Task: estimate the HISS result for In-site Zn near the a-HfO₂/a-In₂O₃ interface (3.1 Å deep in a-In₂O₃, measured from interface 1) (remark: one site in one model; shallow levels aren't counted; includes a wider rearrangement of the stack).
Answer: stable defect charge at EF − EV = 0, with EV that of a-In₂O₃ 2 e and stable charge state at the CBM of amorphous In₂O₃ -1 e